{"compound": "monoclinic ZrO2", "space_group": "P21/c", "system": "F on O's site next to Ge on Zr's site, charge 0, spin 1/2, on the O site with 3 Zr at a mean 2.09 Å, about C1 symmetry, nucleus: O with 1 Ge at 1.92 Å and 2 Zr at 2.09 to 2.11 Å, 1.92 Å from the atom with the most spin", "method": "r²SCAN on HSE06 geometries", "remark": "this charge is never the stable one", "electric quadrupole interaction constant eQV_zz/h of O-17 [MHz]": -2.99, "integrated spin magnetization in the atom's Voronoi volume [electrons]": 0.079}
{"compound": "alpha-aluminum(III) oxide", "space_group": "R-3c", "system": "fluorine–fluorine defect pair (FO–FO), charge +1, spin 1/2, about C2 symmetry, nucleus: O with 4 Al at 1.85 to 2.00 Å, 3.64 Å from the atom with the most spin", "method": "r²SCAN on HSE06 geometries", "remark": "this charge is never the stable one", "electric quadrupole interaction constant eQV_zz/h of O-17 [MHz]": 2.53, "integrated spin magnetization in the atom's Voronoi volume [electrons]": 0.012}
{"compound": "monoclinic HfO2", "space_group": "P21/c", "system": "Zr on Hf's site next to a vacancy of O, charge +1, spin 1/2, on the O site with 3 Hf at a mean 2.08 Å, about C1 symmetry, nucleus: O with 4 Hf at 2.11 to 2.31 Å, 4.39 Å from the atom with the most spin", "method": "r²SCAN on HSE06 geometries", "electric quadrupole interaction constant eQV_zz/h of O-17 [MHz]": -0.87, "integrated spin magnetization in the atom's Voronoi volume [electrons]": 0.065}